DFT results

1. gas-phase OH⁺ formation via e⁻ + InO(OH) → InO + OH⁺ + 2e⁻: CCSD(T)//ωB97X-D3(BJ) (remark: not checked against measurements) minimum energy thermochemically required for the reaction at 0 K 16.07 eV
2. gas-phase negative ion formation via e⁻ + SiFClBr → SiFBr⁻ + Cl: CCSD(T)//ωB97X-D3(BJ) (remark: not checked against measurements) minimum energy thermochemically required for the reaction at 0 K 1.80 eV